DFT results

We ran r2SCAN on an In atom (with a share of the trapped electrons; neighbours O at 2.20, 2.24, 2.26 and 2.34 Å; nearest metal Zn at 2.70 Å; 3.88 Å from the defect) at interstitial H (charge -1; as a hydroxyl; nearest metals In at 2.5 Å, In at 2.7 Å, Ga at 2.9 Å, In at 3.0 Å and Ga at 3.0 Å) in amorphous InGaZnO4 of low density (5.53 g/cm³) (remark: not checked against measurements; a learned potential made the glass; it may ionize in a larger cell; metals trap two of the electrons, and in HSE06 such forms are almost never as stable as charge +1; without the cell's charged background, about 0.2 eV higher per unit of positive charge; with the core hole its sign may differ) and found that its initial-state contribution to the In 1s binding energy shift from the average over In atoms in the defect-free film is 0.08 eV and its ΔE_B(In 1s, initial state) with respect to the same site in the defect-free cell is 0.20 eV.